## NiAu2Zn (1 1 0) surface (P4mm, tetragonal), 8.1 Å thick layer
r²SCAN results
density of states N(E) averaged over approximately EF ± 0.2 eV: 0.460 states/eV per atom

## VNiSi (0 1 0) surface (Pnma, orthorhombic), 7.0 Å thick layer
BEEF-vdW results
density of states N(E) averaged over approximately EF ± 0.2 eV: 0.775 states/eV per atom
spin polarization near EF: 21.93 %
maximum atom-resolved spin moment: 1.425 Bohr magnetons

## Zr2BN (0 0 1) surface (Cmcm, orthorhombic), 4.8 Å thick layer
GGA-PBEsol results
density of states N(E) averaged over approximately EF ± 0.2 eV: 0.618 states/eV per atom

## BaRhPtIn2 (P4/nmm, tetragonal)
HSE results
density of states N(E) averaged over approximately EF ± 0.2 eV: 0.383 states/eV per atom